Simulation summary

## GaAl₃SbAs₃ (space group Pmm2, orthorhombic)
HSE06 results
calculated Eg^dir: 1.41 eV
calculated band gap with SOC: 1.33 eV
density ρ: 4.24 g/cm3
energy above the convex hull of competing phases: 39 meV atom⁻¹

## Ca₄Cu₃Ga(1 0 1̄) (space group Pm, monoclinic)
RPBE results
Ead of H using RPBE: -0.26 eV

## Na₂Sr₂(O₂)₃ (space group C2/m, monoclinic)
HSEsol results
E_form: -1.63 eV atom⁻¹

## BaAuAs (space group P63/mmc), (11-23) surface
r2SCAN results
surface formation energy: 0.67 J m⁻²